wurtzite aluminum arsenide(10-10) slab (P6_3mc, hexagonal), 14.0 Å film by DFT-PBE → VBM depth below vacuum 5.32 eV [experimental value: AlAs (F-43m): ionisation energy = 6 eV]
yttrium niobate(001) slab (P2/c, monoclinic), 10.6 Å film by DFT-PBE → VBM depth below vacuum 7.19 eV
HZO(010) slab (Pmmn, orthorhombic), 7.2 Å film by DFT (LDA) → VBM depth below vacuum 6.31 eV
alpha-PbO2-type germanium dioxide(100) slab, 6.5 Å film by DFT-PBEsol → VBM depth below vacuum 8.44 eV
Al2SeS (P3m1, trigonal), 2D form, 4 layers by PBE+D3(BJ) (remark: doubtful) → VBM depth below vacuum 5.59 eV
zinc-blende tin carbide(110) slab (F-43m, cubic), 8.9 Å film, hydrogen-capped by PBE+D3 → VBM depth below vacuum 4.52 eV
Al5P2As3 (I-4m2), (100) surface, 7.9 Å film by DFT-PBEsol → VBM depth below vacuum 5.49 eV
Ga2AsSb(11-20) slab (P3m1, trigonal), 8.3 Å film by DFT (r2SCAN) → VBM depth below vacuum 5.16 eV